Calculated properties

triclinic SiGe3O8 (space group P1) by r2SCAN+D3(BJ)-ATM (remark: doubtful: it includes the strain energy of another functional's geometry) => E_mix (ref. GeO2 and SiO2, both C2) 6.407 meV/atom